First-principles data

Calculations on the W_Al defect in alpha-Al2O3 (lowest formation energy configuration for each q) with r2SCAN (remark: the supercell may bias an open shell's anisotropy; not checked against measurements) yield a lowest principal value of the force dipole tensor at defect charge q = +1, Fermi level at the top of the valence band (positive when it dilates the crystal) of 11.5 eV, a middle of the three eigenvalues of the elastic dipole P, charge state q = +1, Fermi level pinned at the VBM, P > 0 for expansion of 11.5 eV and a P1 in the +1 charge state for EF = Ev (elastic dipole principal values ordered P1 ≥ P2 ≥ P3, positive for dilatation of the crystal) of 19.2 eV.